formula	system	functional	remark	result
reconstructed clean m-HfO2(001) surface, subsequently with O exchanged for 2 F (5.7 per nm²)	recoil ejection of HfF from the surface, Hf at z_top − 1.69 Å (z_top = highest atom), HfF kicked as one unit along the outward normal, bonded to the surface via 3 Hf-O and 3 Hf-F, A = 1.06 nm², T = 0 K	DFT-r2SCAN	not checked against measurements	energy to remove a neutral HfF fragment to infinity without any relaxation 20.83 eV
HCl-modified H-Si(110) (originally one H on each top Si, 2.4 HCl/nm² added)	recoil ejection of Cl from the surface, PKA: Cl with 1 Cl–Si bond to the surface, depth from topmost atom: 1.01 Å, direction: outward normal, cell: 1.25 nm², temperature: 0 K	HSE06 on r2SCAN geometries	the same calculation in r2SCAN missed its lab check on differences between elements' cohesive energies	vertical dissociation energy for removing a neutral chlorine atom at fixed geometry 4.56 eV